Crystal; System; Functional; Remark; Binding energy E_b of the hafnium 4f7/2 level with respect to the vacuum level of the surface without adsorbates (calibrated to one measured line) [eV]
hydroxylated monoclinic HfO2(001) surface (7.6 bridging OH/nm²); "surface Hf atom (bonded to 6 O, and to S of the adsorbate; 1.1 Å below the adsorbate-free surface's top heavy atom) beside intact adsorbed EtSH, areal coverage of 0.95 per square nanometer"; PBEsol ΔSCF on r2SCAN+rVV10 geometries; "its lab check passed, but had no case like this; its calibration, in a metal, may not carry over; less sure for a transition metal in a compound"; 20.95